DFT results

bare copper(111), reaction Ru(EtCp)2 → C14H17Ru* + H* (by C-H scission; Ru(EtCp)2 = bis(ethylcyclopentadienyl)ruthenium) at a full inhibitor layer of methanethiol (bound by MeSH → CH3S* + ½ H2; 6.1 per nm²), 1.48 nm² cell / r²SCAN+rVV10 (remark: an unconfirmed saddle) / d$_{TS}$(C–H), reacting atoms: 1.74 Å / d$_{TS}$(H–Cu), reacting atoms: 1.78 Å / d$_{TS}$(C–Cu), reacting atoms: 1.94 Å
reaction SiH2Cl2* → SiH2Cl* + Cl* on Si-terminated C54-TiSi2(111) precovered with 10.3 Cl per nm², 1.36 nm² cell / harmonic transition-state theory on r²SCAN+rVV10//rev-vdW-DF2 (remark: the same calculation in rev-vdW-DF2 missed its lab check on clean surfaces' barriers; the layer has a lower arrangement that the search missed; the surface itself rearranges; counts from the reactant's rearranged layer; may include a further rebuilding of the surface; only an estimate, as no saddle converged) / log10(reaction probability per collision from the gas) at 300 °C, site blocking by the layer ignored: -32.3
non-crystalline Ga-Zn oxide of metal composition Ga:Zn = 1:1, H atom (neighbours Ga at 1.61 Å (which has 3 O), Zn at 1.86 Å (3 O); nearest O at 2.63 and 2.66 Å) at an O vacancy holding one H (charge 0; as H on metal; the missing O was bonded to 2 Ga and 2 Zn; nearest metals Ga at 1.8 Å, Ga at 1.8 Å, Zn at 2.3 Å, Zn at 2.3 Å and Zn at 3.5 Å) / HSE06 on r²SCAN geometries (remark: a learned potential made the glass; this form is never the stable one in HSE06) / l = 0 component of the spin population in the atom's PAW augmentation sphere: 0.018 electrons
bare RuAl(110), Si atom (bonded to 3 H and Cl) of intact adsorbed SiH3Cl, coverage 1.00 per nm² / RPBE ΔSCF on r²SCAN+rVV10 geometries (remark: not checked against measurements; at best metastable, as a reacted form is lower) / chemical shift of the silicon 2p3/2 binding energy relative to silicon bound to 3 H and Cl in SiH$_3$Cl vapour, after adding the work function that the surface has before adsorption: -1.87 eV
non-crystalline InGaZnO$_4$, O atom (of a hydroxyl; neighbours In at 2.10 Å (which has 5 O), Ga at 2.22 Å (5 O), In at 2.28 Å (7 O); H at 1.011 Å; 1.01 Å from the defect) at interstitial H (charge -1; as a hydroxyl; nearest metals In at 2.4 Å, Zn at 2.5 Å, Ga at 2.6 Å, Zn at 2.9 Å and In at 3.0 Å) / HSE06 ΔSCF on r²SCAN geometries (remark: a learned potential made the glass; the structure isn't a minimum in HSE06; it may ionize in a larger cell; metals trap two of the electrons, and in HSE06 such forms are almost never as stable as charge +1; without the cell's charged background, about 0.2 eV higher per unit of positive charge) / oxygen 1s core-level binding energy minus its mean value in the film without defects: 0.49 eV
reaction Rh(acac)* + O* → Rh* + CH3C(O)2CHC(CH3)O* on Rh(111), acac: acetylacetonate / rev-vdW-DF2 (remark: the saddle is only one stage's, and another may be higher; DFT didn't follow the whole path) / TS Rh···O distance (bond cleavage): 2.05 Å / forming C-O bond distance at the TS: 1.89 Å / magnitude of the imaginary vibrational wavenumber at the saddle point, slab kept rigid: 316 cm^-1 / net Bader charge of the adsorbate at the transition state: -0.84 e / ZPVE correction to the forward barrier height: -0.02 eV
bare molybdenum(110), reaction Hf(NMe2)4 → C8H23HfN4* + H* (by C-H scission; Hf(NMe2)4 = tetrakis(dimethylamido)hafnium) at a full inhibitor layer of butanethiol (bound by BuSH → C4H9S* + ½ H2; 5.9 per nm²), less one molecule per cell,, 1.54 nm² cell / rev-vdW-DF2//r²SCAN+rVV10 (remark: not checked against measurements; a higher saddle may lie on the way; an unconfirmed saddle) / transition-state energy referenced to the reactants at infinite separation: 2.25 eV / E$_a$ from the adsorbed state: 2.76 eV / inhibitor-induced shift in transition-state energy (inhibited minus uninhibited surface, each at its best site): 5.07 eV
monoclinic HfO$_2$ in P2$_1$/c, No. 14, substitutional Al impurity at the Hf site, net spin 1 μB at charge 0 and 0 μB at charge -1 / HSE06 + one-dimensional multiphonon theory (remark: the same atoms are lower as another defect; the host also self-traps holes; from an extrapolated curve; near or past the s-wave limit, so it only shows fast capture; such values missed their lab check badly, and real capture can be far faster) / σ$_p$(T = 300 K) for direct multiphonon capture of a hole at a defect of charge -1: 7.3e-13 cm² / σ$_p$(T = 150 K) for direct multiphonon capture of a hole at a defect of charge -1: 1.5e-12 cm² / σ$_p$(T = 450 K) for direct multiphonon capture of a hole at a defect of charge -1: 4.6e-13 cm² / hole capture coefficient C$_p$ at 300 K by direct multiphonon capture, initial charge state -1: 4.8e-06 cm³/s / thermal activation energy of σ$_p$ near 300 K, hole capture by the defect in charge state -1: -0.03 eV